According to PET-OMAD-S (machine-learned potential), In₇SnPb (P312) has a modulus of rigidity (Hill average) of 4.95 GPa, a VRH Young's modulus of 14.30 GPa, a largest normal-mode wavenumber at the simulation cell's Brillouin-zone center of 95.56 cm-1, a ΔH_mix relative to In₇Sn₂ (P-31m) and In₇Pb₂ (P-31m) of 1.070 meV/atom, a Poisson's ratio (Voigt–Reuss–Hill average) of 0.445 and a polycrystalline longitudinal sound velocity of 2.504 km s⁻¹.

At the PBEsol level, ordered InP₀.₄Sb₀.₆ (R3m) shows a modulus of rigidity (Hill average) of 22.43 GPa, a VRH Young's modulus of 58.39 GPa, an elastic stiffness constant C11 of 81.68 GPa, an elastic stiffness constant C12 of 35.10 GPa, an elastic stiffness constant C13 of 28.73 GPa and an elastic stiffness constant C33 of 94.01 GPa.

At the PET-OMAD-S (machine-learned potential) level, MgPb₄S₄Se (C2/m) shows a modulus of rigidity (Hill average) of 27.45 GPa, a VRH Young's modulus of 69.38 GPa, a Poisson's ratio (Voigt–Reuss–Hill average) of 0.264, a polycrystalline longitudinal sound velocity of 3.460 km s⁻¹, a polycrystalline shear wave velocity of 1.960 km s⁻¹ and a Debye temperature derived from elastic moduli of 223.0 K.

According to PET-OMAD-S+D3(BJ) (machine-learned potential), Rb4HCl2Br (P2/m) has a modulus of rigidity (Hill average) of 8.32 GPa, a VRH Young's modulus of 21.39 GPa, a Poisson's ratio (Voigt–Reuss–Hill average) of 0.285, a polycrystalline longitudinal sound velocity of 2.981 km s⁻¹, a polycrystalline shear wave velocity of 1.634 km s⁻¹ and a Debye temperature derived from elastic moduli of 169.3 K.